Ni2PdTiO6 in R3
functional: r²SCAN+U
rms displacement at 298 K (O, c): 0.074 Å
rms displacement at 298 K (O, perpendicular to c): 0.068 Å

KInBr3 in P-3
functional: r²SCAN+rVV10
rms displacement at 298 K (K, c): 0.238 Å
rms displacement at 298 K (K, perpendicular to c): 0.189 Å
rms displacement at 298 K (In, c): 0.130 Å
rms displacement at 298 K (In, perpendicular to c): 0.168 Å
rms displacement at 298 K (Br, c): 0.182 Å
rms displacement at 298 K (Br, perpendicular to c): 0.174 Å

AlTe in C2/m
functional: r²SCAN+rVV10
rms displacement at 298 K (Al, a): 0.137 Å
rms displacement at 298 K (Al, b): 0.122 Å
rms displacement at 298 K (Al, c): 0.131 Å
rms displacement at 298 K (Te, a): 0.138 Å
rms displacement at 298 K (Te, b): 0.113 Å
rms displacement at 298 K (Te, c): 0.128 Å

YAl2N3 in Cmc21
functional: r2SCAN meta-GGA
rms displacement at 298 K (Y, a): 0.067 Å
rms displacement at 298 K (Y, b): 0.073 Å
rms displacement at 298 K (Y, c): 0.071 Å
rms displacement at 298 K (Al, a): 0.062 Å
rms displacement at 298 K (Al, b): 0.060 Å
rms displacement at 298 K (Al, c): 0.060 Å

BaMgMnTe3 in Cmcm
functional: r²SCAN+rVV10
rms displacement at 298 K (Mn, a): 0.112 Å
rms displacement at 298 K (Mn, b): 0.120 Å
rms displacement at 298 K (Mn, c): 0.132 Å
rms displacement at 298 K (Te, a): 0.114 Å
rms displacement at 298 K (Te, b): 0.119 Å
rms displacement at 298 K (Te, c): 0.114 Å

SrCo2V2O8 in I41cd
functional: r²SCAN+U
rms displacement at 298 K (Sr, c): 0.112 Å
rms displacement at 298 K (Sr, perpendicular to c): 0.106 Å
rms displacement at 298 K (Co, c): 0.072 Å
rms displacement at 298 K (Co, perpendicular to c): 0.079 Å
rms displacement at 298 K (V, c): 0.073 Å
rms displacement at 298 K (V, perpendicular to c): 0.069 Å

Si in C2/m
functional: r2SCAN meta-GGA
rms displacement at 298 K (Si, a): 0.082 Å
rms displacement at 298 K (Si, b): 0.084 Å
rms displacement at 298 K (Si, c): 0.081 Å

CaAgVO4 in Pnma
functional: r2SCAN meta-GGA
rms displacement at 298 K (Ag, a): 0.117 Å
rms displacement at 298 K (Ag, b): 0.216 Å
rms displacement at 298 K (Ag, c): 0.122 Å
rms displacement at 298 K (Ca, a): 0.083 Å
rms displacement at 298 K (Ca, b): 0.100 Å
rms displacement at 298 K (Ca, c): 0.099 Å